Calculations on an extra carbon atom in an interstitial position near the SiO2/SiC(1-100) boundary (4H polytype) (1.1 Å into the amorphous SiO2 from interface 1, bonded to 1 C + 1 O at charge +2, bonded to 1 O + 2 Si at charge -2) with HSE (remark: one site in one model; includes a wider rearrangement of the stack; this method missed its lab check) yield a vertical (0 → -1) level relative to the valence band maximum of 4H-SiC of 3.50 eV, a reorganization energy in the final charge state, q = 0 → -1 of 0.95 eV, a vertical (-1 → 0) level relative to the valence band maximum of 4H-SiC of 1.58 eV, a reorganization energy in the final charge state, q = -1 → 0 of 0.96 eV and a ΔQ between the relaxed geometries of charge states 0 and -1 of 1.3 amu^½ Å.